First-principles data

The reaction O-H* + HfCpCl3 → O-Hf(C5H5)Cl2* + HCl (HfCpCl3 = trichloro(cyclopentadienyl)hafnium) at a full inhibitor layer of butanethiol (bound by BuSH + OH* → C4H9S* + H2O; 3.3 per nm²) on amorphous HfO2 with 6.7 OH/nm² (lateral cell area: 1.19 nm²) was studied in rev-vdW-DF2//r²SCAN+rVV10 (remark: not checked against measurements; one patch of a glass that a learned potential made), where its energy of the separated products relative to the separated reactants equals -0.17 eV.